First-principles data

Tl knocked out of GaSb at −1% strain
functional: PBEsol Born-Oppenheimer dynamics
E<sub>d</sub>: 7.21 eV